Computed values

one hydrogen atom per cell adsorbed on Si-terminated fluorite CoSi2(100), surface unit cell of area 113 Å² by r2SCAN (remark: not checked against measurements; the bare face reconstructs in this cell) → fraction of reflected electrons with conserved in-plane wavevector 0.59, share of reflected electrons that change band 0.37
reaction Ru(dmbd)(CO)3* + O* → Ru(dmbd)(CO)2* + CO2* on Ru(0001), dmbd: 2,3-dimethylbutadiene by optB88-vdW//rev-vdW-DF2 (remark: the same calculation in rev-vdW-DF2 missed its lab check; a ligand is bound by another atom than usual; only an estimate, as no saddle converged) → activation barrier from reactants adsorbed at infinite separation 1.86 eV
Y,F-codoped polar orthorhombic HfO2 (Pca2₁) with Y on 12.5% of cation sites and F on 6.25% of anion sites, σ = 0, one Hf28Y4O60F4 SQS supercell, coherent polarization reversal with polar/spacer layer exchange by LDA (remark: the same calculation in r2SCAN+rVV10 missed its lab check; another path to the same state is lower; real films switch at far lower fields) → intrinsic coercive field for forward switching, from the steepest slope of the energy path 24.4 MV/cm, backward-switching intrinsic Ec, from the steepest gradient of the energy–polarization path 12.4 MV/cm
polar orthorhombic (Pca21) Hf0.5Zr0.5O2 with Gd on 6.25% of the cation sites and compensating vacancies on 1.56% of the O sites, one Hf15Zr15Gd2O63 quasi-random supercell as a single-domain (111) film, equibiaxial strain of +3%, Voigt axes set with 1 on the long axis and 3 on the polarization vector counted from the fluorite structure by r2SCAN+rVV10 (remark: not checked against measurements) → effective d33 of a film clamped by its substrate, along the film normal 1.26 pm/V
bilayer of α-In2Se3-type Ga2Se3 (fourfold side up) on α-In2Se3-type Ga2Se3 (fourfold side down) sliding from AbBcA BaCcB to AbBcA CbAaC stacking, bottom-up stacking notation, uppercase anions by rev-vdW-DF2 (remark: not checked against measurements; sensitive to the choice of valence shells) → EDW (shear wall, FK model) 0.641 eV/nm, tensile domain-wall energy per unit length in the FK model 1.218 eV/nm, width of a tensile domain wall in the Frenkel–Kontorova model 6.61 nm
CHC(C)O on O-precovered Rh(211) (5.6 O/nm²), 1.07 nm² surface supercell by rev-vdW-DF2 (remark: this method missed its lab check on clean surfaces; the search may have missed a lower arrangement of the layer) → E_f [CH4(g)/H2O(g)/H2(g) reference] 4.30 eV, coverage-induced change in adsorption energy from the clean surface (positive if weaker) 0.85 eV
Ga-Zn-O in the amorphous phase (Ga:Zn at. ratio 1:1), O vacancy (charge +1; the missing O was bonded to 1 Ga and 2 Zn; nearest metals Zn at 1.6 Å, Zn at 2.0 Å, Ga at 2.8 Å, Ga at 3.2 Å and Ga at 3.4 Å) by HSE06 on r2SCAN geometries (remark: not checked against measurements; a learned potential made the glass; this form is never the stable one in HSE06) → square root of the second central moment of the full EPR spectrum due to In, Ga and H hyperfine interactions 3.2 mT, overall ESR hyperfine broadening from In, Ga and H nuclei (standard deviation σ, single dominant nucleus excluded) 2.7 mT, unpaired-spin participation ratio relative to the cell size (about 160 atoms) 0.032
elementary step Al(CH3)3Cl* → Al(CH3)3* + Cl* at the Al/Co-terminated (110) surface of CoAl by optB88-vdW//rev-vdW-DF2 (remark: this method puts whole depositions too far uphill) → ΔEr (each adsorbed species calculated separately) -0.49 eV
the gas-phase ion-pair formation e⁻ + AsH(SiH3) → AsH⁻ + SiH3⁺ + e⁻ by PBE0-D3(BJ)//ωB97X-D3(BJ) (remark: not checked against measurements) → 0 K thermochemical threshold energy 9.79 eV
β-Si3N4(0001) surface with OH and NH densities of 6.0 and 6.0 nm⁻², respectively, reaction O-[C3H9Si]* + MoO2Cl2 → O-MoOCl2(O[C3H9Si])* at a full inhibitor layer of (dimethylamino)trimethylsilane (bound by SiMe3(NMe2) + H* → SiC3H9* + C2H7N; 2.0 per nm²), less one molecule per cell,, 1.50 nm² surface unit cell by optB88-vdW//r2SCAN+rVV10 (remark: not checked against measurements; the slab has a lower form) → ΔE_rxn (separated reactants → adsorbed products) -0.47 eV
(0001) surface of LaF3, ligand transfer F* + Si(CH3)4 → CH3* + SiF(CH3)3, which hands CH3 to a top La atom (originally bonded to 9 F), surface unit cell of 1.33 nm² by RPBE//r2SCAN+rVV10 (remark: r2SCAN+rVV10 missed its lab check on barriers; other bonds change too) → Ea,rev (from the adsorbed products) 0.64 eV
4H-silicon carbide, platinum interstitial, M_tot = 0 μ_B at q = +2, M_tot = 1 μ_B at q = +1 by r2SCAN (remark: such values missed their lab check) → E(q = +2, Req of q = +1) − E(q = +2, Req of q = +2) 0.59 eV, electron–phonon coupling strength (Huang–Rhys factor) in charge state +2, from the geometry of charge state +1 21, ħω_eff, charge state q = +2, along the +2/+1 configuration coordinate 24 meV, E(q = +1, Req of q = +2) − E(q = +1, Req of q = +1) 0.45 eV, electron–phonon coupling strength (Huang–Rhys factor) in charge state +1, from the geometry of charge state +2 17, ħω_eff, charge state q = +1, along the +2/+1 configuration coordinate 22 meV
Rh_i in amorphous Ti47N33O20, relaxed from the largest voids, site-averaged by r2SCAN (remark: a learned potential made the glass) → Bader charge of Rh at the saddle point of the lowest-barrier hop -0.28 e, Bader volume of Rh at the saddle point of the lowest-barrier hop 19.0 Å3, atomic magnetic moment of Rh at the saddle of the minimum-barrier hop 0.0 μB, distance from Rh to its nearest atom at the easiest hop's saddle 2.05 Å
pristine tungsten (110) substrate, C atom (in C4H10Ga; bonded to 3 H and C; C-C 1.53 Å) of reacted GaEt3 (split into C4H10Ga (on W) and C2H5 (on W)), at a coverage of 0.88/nm² by r2SCAN on r2SCAN+rVV10 geometries (remark: other products may be lower) → ground-state QTAIM charge of C 0.01 e
clean (110) surface of RuAl, C atom (bonded to 2 H, C and Al) of intact adsorbed AlEt3, at a coverage of 1.00/nm² by PBEsol ΔSCF on r2SCAN+rVV10 geometries (remark: its lab check passed, but had no case like this) → C 1s binding energy (referenced to the Fermi level, calibrated to one measured line) 283.54 eV
Al-doped rutile TiO2 with 2 Al replacing Ti and 1 O vacancy per 8 formula units, lowest arrangement found, (110) film strained 50% of the way to the lattice of SnO2, space group P1, the ideal rutile cell's axes a ≤ b by PBEsol on r2SCAN+rVV10 geometries (remark: not checked against measurements) → mean Born effective charge Z*aa of Al 3.46 e, average Al Born charge Z* parallel to b 3.48 e, mean Z*cc(Al) 3.59 e, mean Born effective charge Z*aa of Ti 5.26 e, average Ti Born charge Z* parallel to b 5.31 e, mean Z*cc(Ti) 5.79 e
amorphous In-Ga oxide (In:Ga = 1:5), O atom (bonded to 3 In and 1 Ga; 2.87 Å from the defect) at an O vacancy (charge 0; the missing O was bonded to 2 In and 2 Ga; nearest metals In at 2.0 Å, In at 2.0 Å, Ga at 2.1 Å, Ga at 2.5 Å and Ga at 3.1 Å) by HSE06 on r2SCAN geometries (remark: such values missed their lab check; a learned potential made the glass) → ¹⁷O quadrupole coupling constant (C_Q) 2.62 MHz
gas-phase reaction Ni(hfac)2 → Ni(hfac) + hfac, hfac: hexafluoroacetylacetonato by PBE0-D3(BJ) (remark: not checked against measurements; a ground state's spin is unsure) → bond-breaking enthalpy at 298 K 375.9 kJ mol⁻¹, ΔrS(298 K, 1 bar) 207 J/(mol K)
gas-phase reaction Ga(OtBu)3 + H2O → Ga(OH)(OtBu)2 + tBuOH by r2SCAN-D4//PBE0-D3(BJ) (remark: not checked against measurements) → enthalpy of reaction at 298 K 4.7 kJ mol⁻¹
the transition state of the gas-phase protolysis Zn(C2H5)2 + HCl → Zn(C2H5)Cl + C2H6, singlet path by ωB97X-D3(BJ) → Zn-C distance (breaking bond) 2.07 Å, bond order (Mayer) of the Zn–C bond undergoing cleavage 0.69, H-Cl distance (breaking bond) 1.49 Å, bond order (Mayer) of the H–Cl bond undergoing cleavage 0.56, forming Zn–Cl bond length 2.60 Å, Mayer bond order between the bond-forming Zn and Cl atoms 0.33
gas-phase oxidative addition IrCp(CO) + HI → IrHCpI(CO) by CCSD(T)//ωB97X-D3(BJ) (remark: the same calculation in ωB97M-V missed its lab check on transition metals' reaction enthalpies; strong spin-orbit coupling is left out) → ΔH_rxn at 298 K -302.7 kJ mol⁻¹
solid Ru(C5H4Cl)(C5H5) (C5H4Cl has SMILES Clc1cc[cH-]c1), ordered model of a disordered molecular solid, space group P21/c, 8 formula units in the primitive cell, assumed isostructural with the iron analog by rev-vdW-DF2 → Ru-C bond length (avg.) 2.183 Å, minimum intermolecular C–H distance 2.63 Å, minimum intermolecular Cl–H distance 2.75 Å, smallest intermolecular H–H separation 2.29 Å, minimum intermolecular Ru–C distance 4.14 Å
V_O in an amorphous-ZrO2 stack between TiN(001) electrodes, 7.9 angstrom from the electrode's outer atomic plane at interface no. 1, inside non-crystalline ZrO2, bonding partners 4 Zr, 8.6×10¹³ per square centimetre by LAK (remark: one site in one model; only metastable here) → change in the electrode's Bader electron count caused by the defect 0.58
non-crystalline In–Ga–Zn oxide with [In]:[Ga]:[Zn] = 3:1:2, O atom (bonded to 2 In and 1 Ga; 3.89 Å from the defect) at interstitial H (charge -1; as H on metal; nearest metals Zn at 1.8 Å, In at 1.9 Å, Zn at 2.5 Å, In at 2.7 Å and Ga at 3.3 Å) by r2SCAN (remark: not checked against measurements; a learned potential made the glass; usually not the lowest form at this charge; includes a lasting rearrangement of the glass; without the cell's charged background, about 0.2 eV higher per unit of positive charge; with the core hole its sign may differ) → O 1s XPS binding energy shift (initial-state approximation) referenced to the mean of all O sites in the defect-free film -0.31 eV, O 1s binding energy shift without final-state effects, relative to the same atom in the absence of the defect 0.01 eV
amorphous InGaZnO4 of low density (5.53 g/cm³), In atom (bonded to 6 O; to 5 O without the defect; 1.72 Å from the defect) at an O vacancy (charge +2; the missing O was bonded to 3 In and 1 Ga; nearest metals In at 1.7 Å, Ga at 2.5 Å, In at 2.5 Å, In at 2.6 Å and Zn at 3.0 Å) by r2SCAN (remark: such values missed their lab check, which had only other elements; a learned potential made the glass; includes a lasting rearrangement of the glass) → C_Q(¹¹⁵In) -226 MHz, EFG asymmetry parameter η 0.38
a-SnO2, reaction Sn-O + HF → Sn-F + H-O of one molecule with one Sn-O bond, one bond chosen for product stability, 1.97 Å long, coordination 5 O at the attacked Sn and 2 Sn at the leaving O, angle at that O 142° by PBE0-D3(BJ) on r2SCAN+rVV10 geometries (remark: a learned potential made the glass; the molecule splits at another bond first; the attacked bond doesn't fully break) → computed band gap Eg of the simulation cell (Γ point, product) 3.16 eV
interstitial H near the interface of HfO2/SiO2 on Si0.75Ge0.25(001) strained to Si, 6.6 Å into the Si0.75Ge0.25 from interface 4, the lower (001) face of Si0.75Ge0.25 against SiO2, bonded to 2 Si at charge +1, bonded to 1 Si at charge -1 by r2SCAN (remark: one site in one model; the same calculation in HSE06 missed its lab check) → +1/-1 CTL relative to the Si0.75Ge0.25 VBM 0.30 eV
gas-phase DEA reaction NbO(OH) + e⁻ → Nb(OH)⁻ + O by ωB97M-V//ωB97X-D3(BJ) (remark: not checked against measurements) → 0 K thermochemical threshold energy 6.64 eV
the aqueous cleavage of the Si-H bond of Si(SiH3)3-H (a cluster model of silicon) by HF with acetic acid, 3 further explicit waters, etchant at 1 mol/L, its parts already together, direct path with no adduct by LC-ωPBE-D3(BJ)/SMD//B3LYP-D4 (remark: this method missed its lab check) → Gibbs free energy of the reactant complex relative to the separated reactants at 25 °C 23.0 kJ mol⁻¹, Gibbs free energy of activation for Si–F bond formation, Si–H bond cleavage and 5 H transfers at 25 °C relative to the separated reactants 91.9 kJ mol⁻¹, Gibbs free energy of the product complex relative to the separated reactants at 25 °C -16.3 kJ mol⁻¹
CuAl2 (copper dialuminide) (I4/mcm, No. 140), O–O interstitial–interstitial complex, modelled in a 96-site supercell of the θ phase by r2SCAN (remark: not checked against measurements; only an order of magnitude, with no vibrational entropy) → log₁₀ Keq for the pairing reaction X + Y ⇌ XY at 100 °C (dilute limit, concentrations normalized per host atom) 5.6, log₁₀ Keq for the pairing reaction X + Y ⇌ XY at 400 °C (dilute limit, concentrations normalized per host atom) 3.3
amorphous SiO2 surface with an OH density of 4.1 nm⁻², reaction O-H* + Hf(OtBu)4 → O-Hf(OtBu)3* + tBuOH (Hf(OtBu)4 = tetrakis(tert-butoxo)hafnium) at a full inhibitor layer of acetic acid (bound by AcOH + OH* → C2H3O2* + H2O; 3.4 per nm²), less one molecule per cell,, 1.45 nm² slab cell, gas phase at 10 Pa by transition-state theory on ωB97M-V//r2SCAN+rVV10 (remark: not checked against measurements; an unconfirmed saddle; one patch of a glass that a learned potential made; the slab has a lower form; with estimated vibrations) → Arrhenius activation energy for reaction from the adsorbed state (250 °C) 0.25 eV, log10 of the rate constant from the adsorbed state in s⁻¹ at 250 °C 10.6, log10 of the reverse rate constant in s⁻¹ at 250 °C 6.6, log10 of the reaction probability at 250 °C -1.1
O⁻ + RuO(OH)⁺ ion-pair channel of gas-phase RuO2(OH) under electron impact by CCSD(T)//ωB97X-D3(BJ) (remark: not checked against measurements; some of this molecule's thresholds have a large triples correction) → 0 K thermochemical threshold energy 11.83 eV